DFT results

r²SCAN+D3(BJ) run on P₂Te₃ (space group #62), -3% biaxial strain in the (100) plane (remark: doubtful: the gap is so narrow that the bands may be crossed or inverted) finished: calculated direct gap Eg,dir = 0.332 eV
PET-OMAD-S (machine-learned potential) run on CdMgTe₂ (space group #123), -1% uniaxial strain along [001] finished: atomic volume = 26.2 Å³ per atom
r²SCAN run on GaInSc₂S₆ (space group #146) finished: calculated direct gap Eg,dir = 2.036 eV
r²SCAN run on FePt2 (space group I4/mmm) finished: magnetization M = 1.28 μB per atom
PBEsol run on Be₄PbSSe₄ (space group #44) finished: ρ = 5.053 g cm⁻³, ⟨dNN⟩ = 2.267 Å, a-axis lattice constant = 3.671 Å, b = 3.713 Å, lattice parameter c = 28.50 Å, mean Pb-site bond distance (CN = 4) = 2.854 Å
rev-vdW-DF2 run on ReMoS₂Se₂ (space group #187), +0.75% uniaxial strain along [11-20] finished: D(E) averaged from about 0.2 eV below to about 0.2 eV above EF = 0.408 states/eV per atom
r²SCAN run on Al₂Sc₅P₇ (space group #12), +2% biaxial strain in the (010) plane, other dimensions held finished: calculated band gap Eg = 0.00 eV
SevenNet-0 (machine-learned potential) run on Zn₂HgCdS₄ (space group #156), +1.2% biaxial strain in the (0001) plane finished: strain-induced change in total energy = 2.039 meV atom⁻¹, mean biaxial stress (tension positive) = 1.146 GPa